Simulation summary

Compound & Case & Theory & Remark & Decadic logarithm of the maximum rate coefficient in s⁻¹ at 300 °C in 100 Pa of N2 \\
\hline
the gas-phase reaction Cu(iPr-amd) → Cu + iPr-amd & iPr-amd: N,N'-diisopropylacetamidinate & a collision-limit estimate on CCSD(T)//PBE0-D3(BJ) with Lindemann falloff & not checked against measurements; the program warned about an electronic state & -9.6 \\
gas-phase reaction Cu(P(CH3)3)Cp → Cu(P(CH3)3) + Cp & - & a collision-limit estimate on ωB97M(2)//PBE0-D3(BJ) with Lindemann falloff & not checked against measurements & -16.5 \\